Calculated properties

LDA run on a parallel bilayer of WS2 in AbA AbA stacking, under a vertical pressure of 1 GPa, sites lettered from the bottom, anions in capitals (remark: not checked against measurements) finished: ΔE (ΔH under pressure) vs. AbA BcB stacking = 100.60 meV per unit cell, interlayer separation measured between the facing planes of atoms = 3.501 angstrom
r²SCAN+rVV10 run on untwisted bilayer WSe2 with stacking sequence AbA-AbA, layers pressed together at 0.5 GPa, registry given from bottom to top, anions as capital letters (remark: not checked against measurements) finished: ΔE (ΔH under pressure) vs. AbA BcB stacking = 86.33 meV per unit cell, interlayer separation measured between the facing planes of atoms = 3.784 angstrom
r²SCAN+rVV10 run on parallel bilayer of H-MoTe2 in AbA AbA stacking, layers pressed together at 0.5 GPa, registry given from bottom to top, anions as capital letters (remark: not checked against measurements) finished: ΔE (ΔH under pressure) vs. AbA BcB stacking = 106.09 meV per unit cell, interlayer separation measured between the facing planes of atoms = 4.160 angstrom
LDA run on untwisted bilayer MoS2 with stacking sequence AbA-AbA, layers pressed together at 1 GPa, registry given from bottom to top, anions as capital letters (remark: not checked against measurements) finished: ΔE (ΔH under pressure) vs. AbA BcB stacking = 107.95 meV per unit cell, interlayer separation measured between the facing planes of atoms = 3.488 angstrom